First-principles data

DFT (PBEsol) gives a neutral In-site vacancy (site 3 of 3) in GaIn$_{5}$P$_{6}$ (space group P-4m2) (24-atom host supercell) a mean radial displacement of the defect's first coordination shell (positive outward) of -0.215 Å and a maximum host-atom displacement Δr$_{max}$ of 0.220 Å.

DFT (r2SCAN) gives a neutral Mo-on-Nb antisite (site 2 of 2) in TiNb2MoN4 (space group P3m1) (32-atom cell) a mean radial displacement of the defect's first coordination shell (positive outward) of -0.013 Å and a maximum host-atom displacement Δr$_{max}$ of 0.018 Å.

DFT (PBE) predicts that a neutral Sc-site vacancy (site 4 of 4) in AlScN$_{2}$ (space group P3m1) (48-atom host supercell) has a mean radial displacement of the defect's first coordination shell (positive outward) of 0.045 Å and a maximum host-atom displacement Δr$_{max}$ of 0.215 Å.

DFT (r2SCAN) gives a neutral Ga-on-Sb antisite in AlGaSb$_{2}$ (space group C2/m) (32-atom host supercell) a mean radial displacement of the defect's first coordination shell (positive outward) of -0.169 Å and a maximum host-atom displacement Δr$_{max}$ of 0.327 Å.

DFT (r2SCAN) predicts that a neutral Cd vacancy in CdHg3Te4 (space group P-43m) (32-atom cell) has a mean radial displacement of the defect's first coordination shell (positive outward) of -0.262 Å and a maximum host-atom displacement Δr$_{max}$ of 0.262 Å.

PBE+D3(BJ) gives a neutral Se-on-Te antisite (site 3 of 4) in Ga$_{4}$Te$_{2}$SeS (space group P3m1) (48-atom host supercell) a mean radial displacement of the defect's first coordination shell (positive outward) of -0.101 Å and a maximum host-atom displacement Δr$_{max}$ of 0.102 Å.

DFT (LDA) predicts that a neutral Ga vacancy (site 3 of 3) in Ga3AlN4 (space group P3m1) (32-atom cell) has a mean radial displacement of the defect's first coordination shell (positive outward) of 0.173 Å and a maximum host-atom displacement Δr$_{max}$ of 0.198 Å.

DFT (PBEsol) predicts that a neutral O vacancy (site 3 of 4) in BaSrTi2O6 (space group Pm) (30-atom cell) (remark: doubtful: the result may have an error that comes from the set-up or the analysis) has a mean radial displacement of the defect's first coordination shell (positive outward) of 0.242 Å.

DFT (PBE) gives a neutral Al-on-Ga antisite (site 2 of 6) in Ga3AlSb4 (space group Pm) (32-atom cell) a mean radial displacement of the defect's first coordination shell (positive outward) of 0.004 Å and a maximum host-atom displacement Δr$_{max}$ of 0.006 Å.

DFT (PBEsol) gives a neutral B-on-Al antisite in BAlP2 (space group R3m) (28-atom cell) a mean radial displacement of the defect's first coordination shell (positive outward) of -0.260 Å and a maximum host-atom displacement Δr$_{max}$ of 0.289 Å.

DFT (r2SCAN) predicts that a neutral N-site vacancy (next to 4 Hf and 2 Zr) in ZrHf$_{4}$N$_{5}$ (space group I4/m) (30-atom host supercell) has a mean radial displacement of the defect's first coordination shell (positive outward) of -0.004 Å and a maximum host-atom displacement Δr$_{max}$ of 0.040 Å.

DFT (LDA) gives a neutral Sb-site vacancy in Ga$_{2}$InAs$_{2}$Sb (space group P3m1) (24-atom host supercell) a mean radial displacement of the defect's first coordination shell (positive outward) of -0.202 Å and a maximum host-atom displacement Δr$_{max}$ of 0.377 Å.

DFT (PBEsol) gives a neutral C vacancy in Ge7C (space group P-43m) (32-atom cell) a mean radial displacement of the defect's first coordination shell (positive outward) of -0.206 Å and a maximum host-atom displacement Δr$_{max}$ of 0.206 Å.

DFT (PBE) gives a neutral In-on-P antisite in AlIn3P4 (space group P-43m) (32-atom cell) a mean radial displacement of the defect's first coordination shell (positive outward) of 0.182 Å and a maximum host-atom displacement Δr$_{max}$ of 0.310 Å.

DFT (PBE) predicts that a neutral Ga-site vacancy (site 3 of 3) in AlGa$_{3}$P$_{3}$As (space group R3m) (32-atom host supercell) has a mean radial displacement of the defect's first coordination shell (positive outward) of -0.042 Å and a maximum host-atom displacement Δr$_{max}$ of 0.103 Å.

DFT (PBE) predicts that a neutral Nb-site vacancy in NbC (space group F-43m) (32-atom host supercell) has a mean radial displacement of the defect's first coordination shell (positive outward) of 0.186 Å and a maximum host-atom displacement Δr$_{max}$ of 0.186 Å.

DFT (r2SCAN) gives a neutral Al-site vacancy in Al$_{2}$Ta$_{3}$Zr$_{3}$C$_{4}$ (space group P-3m1) (36-atom host supercell) a mean radial displacement of the defect's first coordination shell (positive outward) of -0.007 Å and a maximum host-atom displacement Δr$_{max}$ of 0.070 Å.

DFT (PBE) gives a neutral Mo-site vacancy in MoWGeSi$_{3}$ (space group P4mm) (24-atom host supercell) a mean radial displacement of the defect's first coordination shell (positive outward) of -0.035 Å and a maximum host-atom displacement Δr$_{max}$ of 0.083 Å.

DFT (PBE) predicts that a neutral P-on-Sb antisite in Al4N2SbP (space group Pm) (32-atom cell) has a mean radial displacement of the defect's first coordination shell (positive outward) of -0.220 Å and a maximum host-atom displacement Δr$_{max}$ of 0.273 Å.

DFT (PBEsol) gives a neutral Ta-on-Li antisite (site 2 of 2) in NbTaLi$_{2}$O$_{6}$ (space group R3) (40-atom host supercell) a mean radial displacement of the defect's first coordination shell (positive outward) of -0.025 Å and a maximum host-atom displacement Δr$_{max}$ of 0.178 Å.

DFT (PBEsol) predicts that a neutral Ga-on-Cu antisite in 2H delafossite GaCuO$_{2}$ (32-atom host supercell) has a mean radial displacement of the defect's first coordination shell (positive outward) of 0.092 Å and a maximum host-atom displacement Δr$_{max}$ of 0.096 Å.

DFT (r2SCAN) predicts that a neutral Ge-site vacancy in RhGe (space group Pnma) (32-atom host supercell) has a mean radial displacement of the defect's first coordination shell (positive outward) of 0.011 Å and a maximum host-atom displacement Δr$_{max}$ of 0.100 Å.

PBE+D3(BJ) predicts that a neutral Se-site vacancy (site 5 of 7) in Pt$_{3}$TiSSe$_{7}$ (space group P3m1) (36-atom host supercell) has a mean radial displacement of the defect's first coordination shell (positive outward) of 0.374 Å and a maximum host-atom displacement Δr$_{max}$ of 0.397 Å.

r²SCAN+D3(BJ) predicts that a neutral Se-site vacancy in WTaS$_{2}$Se$_{2}$ (space group P-6m2) (24-atom host supercell) has a mean radial displacement of the defect's first coordination shell (positive outward) of -0.076 Å and a maximum host-atom displacement Δr$_{max}$ of 0.089 Å.

DFT (PBEsol) predicts that a neutral Ga vacancy (site 2 of 3) in Ga5AlSb6 (space group P2) (24-atom cell) has a mean radial displacement of the defect's first coordination shell (positive outward) of -0.315 Å and a maximum host-atom displacement Δr$_{max}$ of 0.349 Å.

DFT (PBE) gives a neutral Nb-on-Co antisite in NbCo$_{3}$Li$_{2}$O$_{8}$ (space group P6$_{3}$mc) (28-atom host supercell) a mean radial displacement of the defect's first coordination shell (positive outward) of 0.056 Å and a maximum host-atom displacement Δr$_{max}$ of 0.308 Å.

DFT (r2SCAN) predicts that a neutral Mo-on-Ti antisite in Mo$_{2}$TiHfSi$_{4}$ (space group C2/m) (32-atom host supercell) has a mean radial displacement of the defect's first coordination shell (positive outward) of -0.001 Å and a maximum host-atom displacement Δr$_{max}$ of 0.100 Å.

DFT (PBE) gives a neutral Pt-site vacancy (site 2 of 3) in PtPdGe (space group P1) (27-atom host supercell) a mean radial displacement of the defect's first coordination shell (positive outward) of 0.022 Å and a maximum host-atom displacement Δr$_{max}$ of 0.224 Å.

DFT (r2SCAN) gives a neutral Pt vacancy (site 5 of 5) in PdPt5GeSi5 (space group P4mm) (48-atom cell) a mean radial displacement of the defect's first coordination shell (positive outward) of -0.027 Å and a maximum host-atom displacement Δr$_{max}$ of 0.202 Å.

DFT (r2SCAN) gives a neutral Ta-site vacancy in VTa$_{2}$C$_{3}$ (space group I4/mmm) (30-atom host supercell) a mean radial displacement of the defect's first coordination shell (positive outward) of 0.039 Å and a maximum host-atom displacement Δr$_{max}$ of 0.175 Å.

PBE+D3(BJ) gives a neutral O-site vacancy (4-fold site) in boehmite (HAlO$_{2}$) (space group Cmc2$_{1}$) (biaxial ε$_{∥}$ = +0.8% on (010), 32 atoms/cell) a mean radial displacement of the defect's first coordination shell (positive outward) of -0.028 Å and a maximum host-atom displacement Δr$_{max}$ of 0.043 Å.

DFT (r2SCAN) predicts that a neutral Ti-on-Si antisite (next to 4 Si, 2 Ti and 2 Zr) in ZrTi3Si8 (space group Amm2) (36-atom cell) has a mean radial displacement of the defect's first coordination shell (positive outward) of 0.050 Å and a maximum host-atom displacement Δr$_{max}$ of 0.132 Å.